DFT results

Task: estimate the DFT-PBEsol result for NbTi3 in I4/mmm.
Answer: K_0 131 GPa